When ordered Ga₀.₅Al₀.₅As₀.₅P₀.₅ in No. 6 is calculated with MACE-MPA-0+D3(BJ) (machine-learned potential), the GaAlAs₂–GaAlP₂ mixing energy (Pmn21 endmembers as reference) is 4.363 meV/atom.